Zr2GeAs3 (space group P-4m2) by r2SCAN meta-GGA -> E_form -0.91 eV atom⁻¹
Mg2WMo (space group P4mm) by BEEF-vdW -> E_form 0.28 eV atom⁻¹
Ti4PtCu3 (space group Pmm2) by PET-OMat-S (machine-learned potential) -> E_form -0.33 eV atom⁻¹
SrCu3O4 (space group Cmmm) by WC (remark: doubtful: it includes the strain energy of another functional's geometry) -> E_form -1.15 eV atom⁻¹
La2Ag2ZnCd (space group P-3m1) by MACE-MPA-0 (machine-learned potential) -> E_form -0.34 eV atom⁻¹
ordered Mo0.5W0.5Cr2 (space group Pmma) by TM (remark: doubtful: it includes the strain energy of another functional's geometry) -> E_form 0.11 eV atom⁻¹
Au4Hf2Se5S (space group Pm) by r2SCAN meta-GGA (remark: doubtful: it includes the strain energy of another functional's geometry) -> E_form -0.65 eV atom⁻¹
Mg5BeS3Se3 (space group P3m1) by r2SCAN meta-GGA -> E_form -1.44 eV atom⁻¹
In3NbO7 (space group C222_1) by MACE-MPA-0 (machine-learned potential) -> E_form -1.96 eV atom⁻¹
AgCuPS4 (space group I-4) by r2SCAN meta-GGA -> E_form -0.28 eV atom⁻¹
Ge3SSe2Te3 (space group P3m1) by rev-vdW-DF2 -> E_form -0.04 eV atom⁻¹
PbSnSTe (space group P2/m) by r2SCAN meta-GGA -> E_form -0.43 eV atom⁻¹
Mg2Cd2ZnO5 (space group Cm) by MACE-MPA-0 (machine-learned potential) -> E_form -1.86 eV atom⁻¹
FeCd2Al3Ga3 (space group P-62m) by DFT (PBEsol) -> E_form 0.00 eV atom⁻¹
In3Ga2As5 (space group C2) by r2SCAN meta-GGA -> E_form -0.41 eV atom⁻¹
ScAsTe (space group P4/nmm) by r2SCAN meta-GGA -> E_form -1.10 eV atom⁻¹
MoPtTe4 (space group P-6m2) by r2SCAN+rVV10 -> E_form -0.17 eV atom⁻¹
CeAsSb (space group P4/nmm) by TM -> E_form -1.02 eV atom⁻¹
Hf6CO2 (space group P-31m) by DFT-LDA -> E_form -1.58 eV atom⁻¹
Pd2AgGe (space group P4/mmm) by RPA@r2SCAN (remark: doubtful: it includes the strain energy of another functional's geometry) -> E_form -0.18 eV atom⁻¹
Hf3V2C2N3 (space group R3m) by r2SCAN meta-GGA (remark: doubtful: it includes the strain energy of another functional's geometry) -> E_form -1.37 eV atom⁻¹
Al4PAsSb2 (space group I-42m) by SCAN (remark: doubtful: it includes the strain energy of another functional's geometry) -> E_form -0.39 eV atom⁻¹
Co2Pt3Ni3 (space group Pm) by r2SCAN meta-GGA -> E_form -0.11 eV atom⁻¹
Nb2Sn3S2Se8 (space group P3m1) by r2SCAN+rVV10 -> E_form -0.64 eV atom⁻¹
TaNi2P2 (space group P-3m1) by DFT (PBEsol) -> E_form -0.70 eV atom⁻¹
L21 MnFe2Si by DFT (PBEsol) -> E_form -0.42 eV atom⁻¹
Pb2S3 (space group C2/c) by HSE06 hybrid DFT (remark: doubtful: it includes the strain energy of another functional's geometry) -> E_form -0.34 eV atom⁻¹
CoCuAl (space group F-43m) by SOGGA -> E_form 0.28 eV atom⁻¹
FePbGe (space group P4_2/mcm) by r2SCAN meta-GGA -> E_form 0.32 eV atom⁻¹
Ru3Ni3Ge2Si2 (space group Cm) by DFT (PBEsol) -> E_form -0.30 eV atom⁻¹
Ni8AgSn3 (space group P-6m2) by DFT (PBEsol) -> E_form -0.08 eV atom⁻¹
TiNi5As (space group P4/mmm) by HSE06 hybrid DFT (remark: doubtful: it includes the strain energy of another functional's geometry) -> E_form -0.36 eV atom⁻¹